First-principles data

1. W4MoAl (space group P4/mmm): r2SCAN meta-GGA density 15.19 g/cm³, mean distance to the nearest neighbour 2.723 Å, lattice constant a 3.221 Å, lattice constant c 9.046 Å, mean distance from the W site to its 14 nearest neighbours 2.911 Å
2. CsHF<sub>2</sub> (cesium hydrogen difluoride) (space group R-3m, no. 166): vdW-DF computed band gap 5.69 eV
3. CaCrMnP2 (space group I-4m2), +3% biaxial strain in the (100) plane: GGA-PBEsol volume 15.3 Å³/atom
4. Cd<sub>4</sub>Hg<sub>2</sub>S<sub>4</sub>TeSe (space group P1, no. 1), +4.5% biaxial strain in the (001) plane: r2SCAN meta-GGA computed band gap 0.35 eV